The band of the Mo-C stretch of C bonded to Mo and O (one mode per cell) at the reacting site after the step Mo(CO)6 → Mo(CO)5* + CO on α-cristobalite SiO2(101) with 4.9 single silanols per nm² (1.6 nm² cell) was studied in rev-vdW-DF2 (remark: such values missed their lab check in r2SCAN+rVV10; the product may have lower forms), where its ν̃_harm equals 476 cm⁻¹.